Crystal; Symmetry; Case; Functional; Remark; Result
WN; Pm-3m; interstitial Na; RPBE on r2SCAN geometries; not checked against measurements; solution energy of Na relative to bulk Na 1.23 eV
H-terminated Si0.5Ge0.5(100)-(2×1) (one H per dimer atom); -; "N atom (in C4H13N2Si; bonded to 2 C and Si; one of 2 alike) of the adsorbed product of the step Si-H* + SiH(NMe2)3 → Si-SiH(NMe2)2* + HNMe2, surface concentration Γ = 0.82 nm⁻²"; PBEsol ΔSCF on r2SCAN+rVV10 geometries; "not checked against measurements; one random arrangement of the alloy; the product may have lower forms"; ΔBE(N 1s) vs. N bonded to 2 C and Si in SiH(NMe2)3(g) -0.92 eV
α-Al2O3; -; zinc–gallium defect pair (Zn_Al–Ga_Al), charge +1, spin 1, about C1 symmetry, nucleus: O with 3 Al at 1.88 to 1.98 Å and 1 Zn at 2.04 Å, 2.63 Å from the atom with the most spin; DD-PBE0 on HSE06 geometries; HSE06, which gave the structure, may spread the hole too far; "isotropic part of the ¹⁷O hyperfine tensor -15.4 MHz; anisotropic ¹⁷O hyperfine coupling constant b (A∥ = a + 2b) -19.1 MHz; eQV_zz/h at the ¹⁷O nucleus -4.45 MHz; Voronoi spin population of the atom 0.223 electrons"
a-In-Zn-O (cation ratio In:Zn = 1:3); -; "O atom (neighbours Zn at 1.93 Å (which has 4 O), Zn at 1.97 Å (4 O), Zn at 1.98 Å (4 O), Zn at 2.40 Å (4 O); 2.7 Å from the defect) at an O vacancy holding one H (charge +1; as H on metal; the missing O was bonded to 4 Zn; nearest metals Zn at 1.9 Å, Zn at 2.0 Å, Zn at 2.0 Å, Zn at 3.0 Å and Zn at 3.5 Å)"; r²SCAN; "such values missed their lab check; a learned potential made the glass"; "C_Q (e²qQ/h) of ¹⁷O 2.44 MHz; asymmetry parameter of the nuclear quadrupole interaction 0.71"
interstitial O near the interface of amorphous SiO2 on monolayer MoS2; -; 7.8 Å into the amorphous SiO2 from interface 2, bonded to 1 O + 1 Si at charge 0, bonded to 2 Si at charge -2, Fermi level at the VBM of monolayer MoS2, against O2 molecules; r2SCAN+rVV10; "one site in one model; not checked against measurements"; "formation energy, charge state 0 1.25 eV; formation energy, charge state -1 1.97 eV; formation energy, charge state -2 2.65 eV"
protolytic ligand exchange Hf(N(CH3)2)4 + H2O2 → Hf(N(CH3)2)3(OOH) + HN(CH3)2 in the gas phase; -; -; r2SCAN-D4//ωB97X-D3(BJ); "the same calculation in ωB97M-V missed its lab check on activation energies; part of the path wasn't followed, so the barrier may be higher"; activation enthalpy ΔH‡ at 298 K for the singlet pathway from isolated reactants -67.3 kJ/mol
amorphous AlF3; -; ligand transfer F* + BCl3 → Cl* + BFCl2, which hands Cl to a top Al atom (originally bonded to 5 F), 1.39 nm² slab cell; rev-vdW-DF2//r2SCAN+rVV10; "not checked against measurements; one site of one small amorphous model"; "E_ads before reaction (negative = bound) -0.58 eV; energy of the separated products relative to the separated reactants -0.23 eV; ΔE from separated reactants to adsorbed products, prior to desorption -0.76 eV; desorption energy of the product molecule 0.53 eV"
reaction HI* → H* + I* on Ru/Si-terminated CsCl-type RuSi(110) precovered with 5.1 I per nm²; -; slab cell with a surface area of 0.97 nm²; harmonic transition-state theory on RPBE//rev-vdW-DF2; the reactant is unbound in this method, so this means little; "log10 k_fwd (s⁻¹) at 200 °C 10.6; log10 k_fwd (s⁻¹) at 300 °C 11.1; log10 k_fwd (s⁻¹) at 400 °C 11.4"
monoclinic HfO2; P21/c; Mg on Hf's site next to Zr on Hf's site, charge -1, spin 1/2, about C1 symmetry, nucleus: Mg with 6 O at 2.02 to 2.24 Å, part of the defect, 2.17 Å from the atom with the most spin; PBEsol on HSE06 geometries; "this charge is never the stable one; the isotropic part lacks core polarization"; "²⁵Mg isotropic hyperfine coupling constant 1.94 MHz; ²⁵Mg axial hyperfine parameter b (A∥ = a + 2b) -0.16 MHz"
tetragonal P42/nmc Hf0.5Zr0.5O2 with N occupying 3.12% of anion sites and compensating V_O on 1.56% of O sites; -; in-plane lattice fixed to the polar phase's (111) plane at +2% biaxial strain, most stable orientation of this phase, one Hf16Zr16O61N2 special quasirandom structure; r2SCAN+rVV10; the tetragonal cell is distorted, and is tetragonal only on average; "ECN of N 3.9; mean bond length at N sites 2.174 Å"
alpha-quartz SiO2; P3221; F on O's site next to Sn on Si's site, in its lowest form at each charge; HSE06; "the supercell may bias an open shell's anisotropy; not checked against measurements"; "formation energy change ΔE_form of the defect in charge state 0 for a -1.5% hydrostatic change in cell volume 100 meV; formation energy change ΔE_form of the defect in charge state 0 for a +1.5% hydrostatic change in cell volume -99 meV; ΔE_form (-2% biaxial strain, (001) plane, q = 0) 238 meV; ΔE_form (+2% biaxial strain, (001) plane, q = 0) -260 meV; ΔE_form (-1% strain, uniaxial stress ∥ [100], q = 0, most stable orientation) 34 meV; ΔE_form (+1% strain, uniaxial stress ∥ [100], q = 0, most stable orientation) -85 meV"
Rh; Fm-3m, cubic; (111) cleavage through a layer of substitutional Pb on Rh sites, Pb coverage 4.0 atoms nm⁻² or 1 per 4 primitive 1×1 cells, no net cell charge, cleavage through a 2.19 Å interlayer gap; r2SCAN+rVV10 on r2SCAN geometries; "the same calculation in r2SCAN missed its lab check; r2SCAN probably overstates the clean faces' magnetism"; "change in relaxed cleavage energy per lead atom (energy of segregation from the crystal to the cleaved surface, negative means embrittlement) -2.29 eV; relative change in relaxed cleavage energy compared with the pristine crystal -27.5 %"
the aqueous cleavage of the Si-O bond of SiF3-OZr(OH)3 (a cluster model of a silicate of Zr) by HF; -; 3 further explicit waters, etchant at 1 mol/L, associative path; ωB97M-V/SMD//B3LYP-D4; "this method missed its lab check; the metal has fewer neighbors than in many solids, so may react far more easily than its film; the metal may hold too few waters; forms with a further bridge, which can be much lower, were left out"; "gas-phase electronic contribution to the activation free energy at 25 °C -36.6 kJ/mol; continuum solvation contribution to the Gibbs energy of activation at 25 °C 84.7 kJ/mol; zero-point component ΔE_ZPE of the Gibbs activation energy at 25 °C -10.0 kJ/mol; thermal enthalpy correction to ΔG‡ (excluding ZPE) at 25 °C -4.2 kJ/mol; ΔG‡ − ΔH‡ at 25 °C (entropic term, −TΔS‡) 10.7 kJ/mol"
bare GaN(10-10); -; C atom (bonded to 3 H and C) of intact adsorbed EtSH, coverage 1.01 per nm²; r2SCAN+rVV10; at best metastable, as a reacted form is lower; "interatomic distance between bonded C and H atoms 1.09 Å; C–C bond length 1.52 Å; vertical position with respect to the top non-H surface atom prior to adsorption 3.4 Å"
hydroxylated monoclinic ZrO2(001), with 7.5 bridging OH per nm²; -; "surface O atom (bonded to 2 Zr, and to Hf of the adsorbate; 0.1 Å below the adsorbate-free surface's top heavy atom; one of 2 alike) beside the adsorbed product of the step O-H* + O-Hf(NEtMe)3* → (O)2Hf(NEtMe)2* + HNEtMe (earlier: Hf(NEtMe)4 binds at O-H and loses NEtMe as HNEtMe), coverage 0.93 per nm²"; PBEsol ΔSCF on r2SCAN+rVV10 geometries; "its lab check passed, but had no case like this; the product may have lower forms"; "BE(O 1s) relative to E_vac of the surface prior to adsorption (single-line experimental calibration) 534.96 eV; O 1s binding energy shift relative to the substrate peak -0.18 eV"
transition state for aqueous cleavage of the Sn-O bond in the SnF3-OSn(OH)3 cluster model of SnO2 by OH⁻; -; "3 further explicit waters, etchant at 1 mol/L, hydrolysis; at this point: Sn-O breaks"; ωB97M-V/SMD//B3LYP-D4; -; "Sn-O Wiberg bond order (bond to the leaving group) 0.03; IAO charge on the central Sn atom 2.10 e; intrinsic atomic orbital (IAO) charge of the departing oxygen -0.96 e"